1. rhombohedral Pb3As2 in R-3m: optB86b-vdW enthalpy of formation -0.03 eV per atom
2. tetragonal Ga2Co5Fe in P4/mmm: revTPSS enthalpy of formation -0.21 eV per atom
3. filled skutterudite LaFe4As12 in Im-3: r2SCAN meta-GGA enthalpy of formation -0.33 eV per atom
4. monoclinic W2CuYO8 in P2/c: r²SCAN+rVV10 enthalpy of formation -2.50 eV per atom
5. ZnIn2SnO6 in Ibca: r2SCAN meta-GGA enthalpy of formation -1.78 eV per atom
6. orthorhombic Al3Ag5 in Amm2: r2SCAN meta-GGA enthalpy of formation -0.04 eV per atom
7. orthorhombic Lu2BaO4 in Pnma: r2SCAN meta-GGA enthalpy of formation -3.56 eV per atom
8. hexagonal SnPtLu in P-62m: r2SCAN meta-GGA enthalpy of formation -1.13 eV per atom